Simulation summary

BEEF-vdW on rev-vdW-DF2 geometries gives an ordered monolayer of the alcohol C18H38O (R-OH → RO* + ½ H2, R = octadecyl) on adsorbate-free Ru(0001) surface (grafting density 5.29 molecules/nm², 1 per simulation cell) (remark: this kind of calculation missed its lab check; such changes were mostly too negative) a work function change upon coating of -1.98 eV.

transition-state theory on HSE06-D3(BJ)//r2SCAN+rVV10 predicts that the reaction Ru(CO)3(tmm·H)* + H2 → RuH(CO)3* + tmm·H2 on amorphous SiO2 (4.1 OH per nm²) with Ru(tmm)(CO)3 chemisorbed as O-Ru(CO)3(tmm·H)* via H transfer from O-H* to the tmm ligand (1.45 nm² supercell, gas pressure 10 Pa) (remark: not checked against measurements; one patch of a glass that a learned potential made; the slab has a lower form) has an Arrhenius activation energy of the reaction from the adsorbed state at 250 °C of 1.06 eV, a log10(k/s⁻¹) from the adsorbed state at 250 °C of 1.8, a decadic logarithm of the reverse reaction rate constant, k in s⁻¹, at 250 °C of 5.4, an Arrhenius desorption energy E_des of the gaseous product, T = 250 °C of 0.35 eV, a log10(k_des/s⁻¹) of the gaseous product at 250 °C of 12.7 and a log10 of the reactive uptake coefficient at 250 °C of -11.5.

r2SCAN on r2SCAN+rVV10 geometries predicts that intact adsorbed BuOH on amorphous HfO2 with 6.7 OH groups/nm² (surface coverage 0.84 nm⁻²) (remark: one small patch, and a learned potential made the glass) has a change in vacuum level on adsorption (after minus before) of -0.43 eV.

HSE06 on r2SCAN geometries predicts that an O atom (bonded to 1 Ga and 2 Zn; 3.94 Å from the defect) at interstitial H (charge -1; as a hydroxyl; nearest metals Zn at 2.5 Å, Ga at 2.7 Å, Ga at 2.8 Å, Zn at 2.8 Å and In at 2.9 Å) in amorphous InGaZnO4 generated with a cooling rate of 3 K/ps (remark: such values missed their lab check; a learned potential made the glass; metals trap two of the electrons, and in HSE06 such forms are almost never as stable as charge +1) has a ¹⁷O C_Q of 5.31 MHz.

r2SCAN molecular dynamics predicts that one impact of a neutral 25 eV Ar atom on F-Si(100)(2×1) with one Si-F bond on each dimer atom (incident along the normal, on a line that passes 1.31 Å from Si 2.5 Å below the top and 0.63 Å from Si 3.9 Å below the top, slab at 0 K, depths below the host's highest atom, negative above it) (remark: one trajectory, not a mean) has a kinetic energy (KE) of the bombarding particle after 524.6 fs of 0.02 eV.

r2SCAN ΔSCF on r2SCAN+rVV10 geometries predicts that a surface O atom (bonded to 2 Al, and to Hf of the adsorbate; level with the adsorbate-free surface's top heavy atom) beside the adsorbed product of the step O-H* + Hf(OMe)4 → O-Hf(OMe)3* + MeOH on hydroxylated α-Al2O3(0001) slab carrying 15.3 bridging OH groups per square nanometer of surface (surface coverage 0.73 nm⁻²) (remark: its lab check passed, but had no case like this; the product may have lower forms) has an O 1s binding energy (referenced to the vacuum level of the adsorbate-free surface, calibrated to one measured line) of 533.61 eV, an O 1s core-level shift with respect to the substrate line of -0.63 eV, an initial-state contribution to the O 1s core-level shift relative to the substrate peak of -0.60 eV and a final-state contribution to the O 1s core-level shift relative to the substrate peak of -0.03 eV.

r2SCAN molecular dynamics gives one impact of a neutral 25 eV Ar atom on clean Si0.5Ge0.5(100)-p(2×2) surface with buckled dimers (incident along the normal, aimed at a point 0.1 Å from the highest Si atom, on a line that passes 0.10 Å from Si 0.9 Å below the top and 1.97 Å from Ge 3.1 Å below the top, slab at 0 K, depths below the host's highest atom, negative above it) (remark: one trajectory, not a mean) a kinetic energy (KE) of the bombarding particle after 46.7 fs of 1.32 eV, a kinetic energy (KE) of the bombarding particle after 70 fs of 1.53 eV, a kinetic energy (KE) of the bombarding particle after 113.6 fs of 1.95 eV, a kinetic energy (KE) of the bombarding particle after 155.6 fs of 1.98 eV, a kinetic energy (KE) of the bombarding particle after 197.6 fs of 2.29 eV and a kinetic energy (KE) of the bombarding particle after 233.6 fs of 2.36 eV.

BEEF-vdW on rev-vdW-DF2 geometries gives an ordered monolayer of the amine C8H19N (R-NH2 → RNH2*, R = octyl) on adsorbate-free Mo(110) surface (remark: not checked against measurements; a small difference, which magnifies errors) a ΔE per added molecule (3.58 → 4.09 molecules/nm², ΔE < 0 favorable) of -0.2 eV and a ΔE per added molecule (4.09 → 4.77 molecules/nm², ΔE < 0 favorable) of -1.8 eV.

ωB97M-V/SMD//B3LYP-D4 predicts that the third intermediate in the aqueous cleavage of the Si-O bond of SiF3-OB(OH)3⁻ (a cluster model of borosilicate glass) by HF2⁻ (3 further explicit waters, etchant at 1 mol/L, associative path; at this point: adduct) (remark: continuum solvation is poor at so high a charge) has a Wiberg index of the scissile Si–O bond to the leaving group of 0.40, an IAO partial charge of the central Si of 1.97 e and a leaving-oxygen IAO charge of -0.74 e.

r2SCAN+rVV10//rev-vdW-DF2 predicts that O2* → 2 O* on EtCp/Ir(111) at 1.9 EtCp nm⁻² (supercell area of 1.61 nm²) (remark: the same calculation in rev-vdW-DF2 missed its lab check on clean surfaces' barriers) has a transition-state energy relative to the adsorbed reactant of 0.20 eV and an ETS − E(separately adsorbed products) of 2.75 eV.

ωB97X-D3(BJ) gives the transition state of the gas-phase ligand exchange Mo(CH2CHCH2)Cp(CO)2 + AlH3 → MoH(CH2CHCH2)(CO)2 + AlH2Cp (step 1 of the 2-step singlet mechanism) an aluminum–carbon distance for the bond that the reaction forms of 2.32 Å and a MBO(Al–C) for the bond formed during the reaction of 0.42.

RPBE gives the fcc Cu(111) / 6.8 F atoms per nm² / hcp Ru(0001) junction (listed from the bottom up, matched at 13:12 surface cells, strained by up to 1.4%, each crystal's close-packed rows turned from the last one's by 16°) (remark: the same calculation in r2SCAN missed its lab check; an idealized interface; the parted faces rebuild; a lower structure may exist) a W_sep,min of 0.66 J/m2.